Calculated properties

| formula | theory | remark | mean electron effective mass [m_e] |
|---|---|---|---|
| non-crystalline In-Ga-Zn oxide with In, Ga and Zn in a 5:1:6 molar ratio | TASK | a learned potential made the glass; not checked against measurements | 0.262 |